A surface Rh atom (bonded to 9 Rh, and to O of the adsorbate; 0.1 Å above the adsorbate-free surface's top heavy atom) beside intact adsorbed MeOH on bare Rh(111) (coverage 1.01 per nm²) was studied in r2SCAN+rVV10, where its shortest bond length Rh-Rh equals 2.69 Å, its longest bond length Rh-Rh equals 2.71 Å and its bond length Rh-O (to the adsorbate) equals 2.21 Å.